Calculated properties

bare TiN(100) versus methylated amorphous SiO2 (a model of SiOCH), with 2.8 Si-CH3 and 1.4 OH per nm², initial uptake of bis(ethylcyclopentadienyl)ruthenium after the inhibitor butylphosphonic acid (100 Pa; a layer with a one-molecule gap in each cell wherever it stays, which leaves SiOCH with none), 10 Pa precursor partial pressure
functional: transition-state theory on optB88-vdW//r²SCAN+rVV10 (no better than guessing on published processes)
remark: r2SCAN+rVV10 missed its lab check on sticking probabilities; first steps on ideal surfaces, not a film's selectivity; one patch of a glass that a learned potential made; the limits are for a further step that takes 1 s or no time; the slab may have a lower form; this approach missed its lab check on selectivity; uptake on SiOCH may be too high; uptake on TiN(100) may be too low
lower-bound log₁₀ uptake-rate ratio, TiN(100)/SiOCH, at 150 °C: -60.2
log10 of the TiN(100)/SiOCH uptake rate ratio, upper limit, at 150 °C: -56.6